When V_As + F near the Al$_{2}$O$_{3}$/In$_{0.5}$Ga$_{0.5}$As(001) interface with cation termination (7.9 Å into In$_{0.5}$Ga$_{0.5}$As from interface 1 (cation-terminated top (001) face of In$_{0.5}$Ga$_{0.5}$As, in contact with Al$_{2}$O$_{3}$)) is calculated with TASK (remark: one site in one model; a metastable level in HSE06; the same calculation in HSE06 missed its lab check), the (+2/+1) charge transition level above the VBM of In$_{0.5}$Ga$_{0.5}$As is 0.51 eV.